Compound	Symmetry	Case	Method	Typical nearest-neighbor distance d(Ge–Ge) [Å]	Typical nearest-neighbor distance from Ge to Cu [Å]	Typical nearest-neighbor distance from Ge to Al [Å]	Typical nearest-neighbor distance d(Cu–Cu) [Å]	Typical nearest-neighbor distance from Cu to Al [Å]	Typical nearest-neighbor distance d(Al–Al) [Å]
copper dialuminide	I4/mcm	Ge randomly substituted for Al, c = 2.9/100 per lattice site, or 4% relative to Al sites only	DFT-PBEsol	4.87	2.56	2.61	2.41	2.54	2.71